Calculated properties

Within ωB97M-V//ωB97X-D3(BJ), the addition channel of the gas-phase VOCl₃ + BCl₃ reaction leading to V(BCl₂O)Cl₄ is found to have a κ_Eck at 100 °C for the highest-lying TS of 1, a κ_Eck at 200 °C for the highest-lying TS of 1, a κ_Eck at 300 °C for the highest-lying TS of 1 and a κ_Eck at 400 °C for the highest-lying TS of 1.

the reaction SiHCl3* → SiHCl2* + Cl* on Si-terminated IrSi(011) (axes b < a < c) precovered with 2.5 CH2CHCH2 per nm² (1.57 nm² cell) was studied in optB88-vdW//rev-vdW-DF2 (remark: the same calculation in rev-vdW-DF2 missed its lab check on clean surfaces' barriers; the barrier may be too high, as the path starts above the reactants' lowest state; the layer rearranges into a higher form than its reference, and a lower one may exist; the clean surface's value is doubtful; the saddle is mainly another motion than the bond's breaking; further bonds break past the saddle), where its TS energy shift, covered minus clean surface, gas-referenced equals 0.52 eV.

Within ωB97X-D3(BJ), the gas-phase reaction Hf(CH3O)(MeCp)2(CH3) + SiH(NH2)3 → HfH(MeCp)2(CH3) + Si(NH2)3(OCH3) (second reactant: a molecular model of a hydride on nitride; surface modeled: silicon nitride) is found to have a new Hf–H bond length in the first product of 1.86 Å, a Mayer bond order of the new Hf-H bond in the first product of 0.96, a Hf Hirshfeld charge (first product) of 0.47 e, a r_Si–O (new bond in product 2) of 1.65 Å, a Si–O Mayer bond order in the second product (new bond) of 1.14 and a Si Hirshfeld charge (product 2) of 0.49 e.

An O atom (bonded to 1 In, 1 Ga and 2 Zn; 3.78 Å from the defect) at two interstitial H from a split H2 (charge 0; as one H on metal and a hydroxyl; the metals nearest to either H are Zn at 1.7 Å, Zn at 1.8 Å, Zn at 2.2 Å, In at 2.6 Å and In at 2.8 Å) in amorphous In-Ga-Zn oxide (In:Ga:Zn = 2:1:3) was studied in LAK on r²SCAN geometries (remark: such values missed their lab check; a learned potential made the glass), where its electric quadrupole coupling constant C_Q of the O-17 nucleus equals -2.94 MHz.

Ti(CH₃)Cl₃ adsorbed on the CH₃-precovered, Si-terminated C54-TiSi₂(111) surface (8.8 CH₃/nm²) (1.36 nm² cell) was studied in r²SCAN+rVV10//rev-vdW-DF2 (remark: the same calculation in rev-vdW-DF2 missed its lab check on clean surfaces; the surface itself rearranges; an adsorbed state may be short-lived; it may split as it lands; may include a further rebuilding of the surface; it binds differently on the clean surface), where its shift in adsorption energy vs. the clean surface (positive if weaker) equals 0.63 eV.

Within DD-RSH-CAM, interstitial Ni in Dy2O3 in Ia-3 is found to have a distance between Ni and its nearest neighbor O in the +4 charge state of 2.00 Å, a distance between Ni and its nearest neighbor O in the +2 charge state of 2.14 Å, a distance between Ni and its nearest neighbor O in the +1 charge state of 1.91 Å and a distance between Ni and its nearest neighbor O in the 0 charge state of 1.81 Å.

Within HSE06, a N–vacancy defect pair (NP–VP) in zinc blende indium(III) phosphide in F4̄3m (charge 0, spin 1/2, about C1 symmetry, nucleus: In with 4 P at 2.56 to 2.57 Å, 4.27 Å from the atom with the most spin) (remark: this charge is never the stable one; the isotropic part lacks core polarization) is found to have an A_iso(¹¹⁵In) of 102 MHz and a ¹¹⁵In dipolar hyperfine coupling T (A∥ = A_iso + 2T) of 5.14 MHz.

Within rev-vdW-DF2, Ni(EtCp)2 adsorbed on Al/Ni-terminated NiAl(110) precovered with 2.4 (EtCp) per nm² (1.64 nm² cell) (remark: this method missed its lab check on clean surfaces; the search may have missed a lower arrangement of the layer) is found to have an adsorption energy (negative values indicate binding) of -0.89 eV and a shift in adsorption energy vs. the clean surface (positive if weaker) of 0.14 eV.

A C atom (bonded to 3 H and N; one of 8 alike) of intact adsorbed Hf(NMe2)4 on amorphous HfO₂ surface at a coverage of 6.7 F atoms per nm² (coverage 0.84 per nm²) was studied in HSE06 ΔSCF on r²SCAN+rVV10 geometries (remark: not checked against measurements; one small patch, and a learned potential made the glass; the surface is metastable, as it has a lower form), where its core-level shift of C 1s, referenced to C bonded to 3 H and N in isolated Hf(NMe2)4, mean of 8 such atoms equals 0.65 eV.

interstitial H near the interface of SiO2 on Si(110) (3.0 Å into the amorphous SiO2 from interface 2, bonded to 1 O at charge +1, bonded to 1 Si at charge -1) was studied in HSE06 (remark: one site in one model; one charge is only metastable; its depth differs with its charge; this method missed its lab check), where its thermodynamic transition level ε(+1/-1) relative to the Si valence band maximum equals 1.30 eV, its EC − Et (+1/-1, Si) equals -0.17 eV, its (+1/-1) charge transition level above the a-SiO₂ VBM equals 4.89 eV and its energy from the +1/-1 transition level up to the amorphous SiO₂ CBM equals 2.58 eV.

Within r²SCAN+rVV10, the reaction N-SiH(NMe2)2* + NH3 + NH3 → N-SiH(NH2)(NMe2)* + HNMe2 + NH3 (co-reactant's ligand exchange; following N-H* + SiH(NMe2)3 → N-SiH(NMe2)2* + HNMe2; the grafted Si is bonded to one NH of the surface) on β-Si₃N₄(0001) surface with 6.0 NH₂/nm² and 6.0 NH/nm² (1.50 nm² cell) (remark: not checked against measurements) is found to have an Eco-ads (both molecules, before reaction), negative if bound of -0.72 eV, an energy of the separated products relative to the separated reactants of 0.26 eV, a reaction energy at the best site found, after byproduct desorption and relative to the separated reactants of 0.08 eV, an E(adsorbed products before desorption) − E(separated reactants) of -0.50 eV and a desorption energy of both gaseous products of 0.76 eV.

the gas-phase dissociation Co(EtCp)F → Co(EtCp) + F was studied in PBE0-D3(BJ)//ωB97X-D3(BJ) (remark: not checked against measurements), where its dissociation energy at 0 K equals 5.35 eV.

Within PBEsol ΔSCF on r²SCAN+rVV10 geometries, a surface O atom (bonded to 3 Ti, and to Hf of the adsorbate; 1.2 Å below the adsorbate-free surface's top heavy atom) beside reacted Hf(NMe2)4 (split into C6H18HfN3 (on O and Ti) and C2H6N (on Ti)) on pristine rutile TiO₂(110) (coverage 0.87 per nm²) (remark: its lab check passed, but had no case like this; other products may be lower) is found to have an EB(O 1s) (adsorbate-free surface E_vac = 0, calibrated to one experimental line) of 536.28 eV and a ΔBE(O 1s) vs. the substrate peak of 0.16 eV.

A B–Sc defect pair (BSi–ScSi) in 4H-carborundum in P6₃mc (4H polytype, charge -1, Cs symmetry, local vibrational mode: the highest of 4, in a phonon gap) was studied in r2SCAN, where its fractional contribution to the mode kinetic energy from a C neighbour 1.69 Å away from the B of the defect equals 0.03.

The removal of one surface atom as GeCl4(g) on Cl/Ge(100), coverage 7.8 Cl nm⁻², adsorbed on the clean p(2×2) buckled-dimer reconstruction (1.28 nm² cell) was studied in r²SCAN+rVV10 (remark: not checked against measurements; a rebuilt layer, which a real surface needn't reach; an upper bound), where its minimum removal energy over the sites sampled, any ligands coming from the surface equals 1.96 eV.

An O atom (neighbours Ga at 1.85 Å (which has 5 O), Zn at 1.92 Å (4 O), In at 2.22 Å (6 O)) in amorphous InGaZnO4 (cooled at 3 K/ps) (defect-free, quenched sample 5, 1 eV broadening, energy scale calibrated to ZnO's measured peak) was studied in r²SCAN with half a core hole (remark: such values missed their lab check; a learned potential made the glass), where its O K-edge XANES onset energy at σ = 0.25 Mb equals 531.99 eV, its O K-edge XAS intensity-weighted average energy (IWAE, 528–548 eV) equals 538.54 eV, its O K-edge NEXAFS peak position (1st of 3) equals 534.3 eV, its absorption peak position E_peak at the O K edge (peak 2 of 3) equals 536.8 eV and its oxygen K-edge NEXAFS peak position (3rd peak out of 3) equals 544.1 eV.

Ga on In's site next to Mo on In's site in bixbyite In2O3 in Ia-3 (charge +1, spin 1, on the In site with 6 O at a mean 2.18 Å and the In site with 6 O at a mean 2.19 Å, about C1 symmetry, nucleus: O with 1 Mo at 2.00 Å, 1 Ga at 2.24 Å and 2 In at 2.24 to 2.27 Å, 2.0 Å from the atom with the most spin) was studied in DD-PBE0 on HSE06 geometries (remark: the sign means little, as η is near 1), where its ¹⁷O quadrupole coupling constant equals 2.62 MHz.

A S substitutional on O (SO) in orthorhombic ordered Mg₀.₅Zn₀.₅O in Pmc2₁ (an ordered alloy, on the 2a site with 2 Mg + 2 Zn neighbours at a mean 1.98 Å) was studied in DD-RSH-CAM (remark: a further charge may be stable), where its highest stable charge state equals 4 e and its minimum stable charge state equals 0.00 e.

the aqueous conversion of [Ce(C3H2O4)2(OH)(H2O)2]²⁻ (distorted pentagonal bipyramidal, doublet, ligand bound by 4 carboxyl O) to [Ce(C3H2O4)2(OH)(H2O)]²⁻ (octahedral, doublet, ligand bound by 4 carboxyl O) (balanced by liquid water; ligand, in any protonation state: malonate) was studied in LC-ωPBE-D3(BJ)/SMD//B3LYP-D4 with no outer waters (remark: not checked against measurements), where its change in standard Gibbs free energy at 25 °C equals -7.4 kJ/mol.

A surface O atom (bonded to 3 La, and to Ti of the adsorbate; 1.0 Å below the adsorbate-free surface's top heavy atom) beside the adsorbed product of the step O-H* + TiCl4 → O-TiCl3* + HCl on hydroxylated (0001) surface of hexagonal La₂O₃ with 10.0 OH groups per nm² (coverage 0.83 per nm²) was studied in r²SCAN ΔSCF on r²SCAN+rVV10 geometries (remark: its lab check passed, but had no case like this; one of several forms of this termination; the surface is metastable, as it has a lower form; the substrate's O line converged slowly; the product may have lower forms), where its initial-state O 1s chemical shift referenced to the substrate signal equals 1.32 eV.

One NH3 molecule in amorphous As₂Se₃ network (at one cell's lowest site, centred 2.2 Å from the nearest atom of the undisturbed glass, closest contact N to As 2.38 Å, at rest) was studied in r²SCAN+rVV10 (remark: a learned potential made the glass; counted from a lower form of the glass), where its highest harmonic vibrational wavenumber of the guest in the rigid glass equals 3520 1/cm, its 2nd highest guest harmonic frequency in the frozen-host approximation equals 3510 1/cm, its ω_harm of the guest (3rd highest mode, fixed host) equals 3390 1/cm, its 4th highest harmonic vibrational wavenumber of the guest in the rigid glass equals 1600 1/cm, its 5th highest harmonic vibrational wavenumber of the guest in the rigid glass equals 1580 1/cm and its 6th highest harmonic vibrational wavenumber of the guest in the rigid glass equals 1140 1/cm.

Within transition-state theory on r²SCAN+rVV10, one N2 molecule in amorphous La₂Si₂O₇ network (at one cell's bottleneck, in a ring of 4 La, 1 Si and 5 O atoms, centred 0.95 Å from the nearest atom of the undisturbed glass, closest contact N to O 2.40 Å) (remark: not checked against measurements; a learned potential made the glass; bonds of the glass change; a lower path may be missing; uncertain by an order of magnitude or more; a real film may be far more permeable) is found to have a log₁₀ gas permeability in mol·m/(m²·s·Pa), that cell, dilute limit, 25 °C of -56.2, a log₁₀ gas permeability in mol·m/(m²·s·Pa), that cell, dilute limit, 200 °C of -41.2, a log₁₀ gas permeability in mol·m/(m²·s·Pa), that cell, dilute limit, 400 °C of -33.6 and a log₁₀ gas permeability in mol·m/(m²·s·Pa), that cell, dilute limit, 900 °C of -25.7.

Within r2SCAN, bulk AlAs (F-43m) in which 1.56% of the aluminum sites are occupied by cadmium (impurity density 3.4×10²⁰ cm⁻³) (periodic array of neutral dopants, at the undoped r2SCAN lattice, no spin-orbit coupling) (remark: not checked against measurements; its carriers are neither clearly free nor bound) is found to have a doped-to-pristine valence band velocity ratio with band folding removed, at the level reached by one hole per dopant of 0.83, a fraction of spectral weight preserved in the unfolded valence band at the energy that one hole per impurity atom would reach of 64 %, an atom-projected Cd fraction of the valence band at EF for a hole density equal to the dopant density of 5.8 % and a percentage of valence-band character on the replaced atom in the pristine host at the Fermi energy set by one hole per dopant of 0.3 %.

Within HSE06, a Cr substitutional on Si (CrSi) in orthorhombic disilicon dinitride oxide in Cmc2₁ (charge 0, spin 1, about C1 symmetry, nucleus: Si with 1 O at 1.62 Å and 3 N at 1.72 Å, 3.06 Å from the atom with the most spin) is found to have an integrated spin magnetization in the atom's Voronoi volume of 0.007 electrons, an integrated s spin density inside the atomic PAW sphere of 0.002 electrons, a p contribution to the site's PAW-sphere spin magnetisation of 0.004 electrons and a d contribution to the site's PAW-sphere spin magnetisation of 0.001 electrons.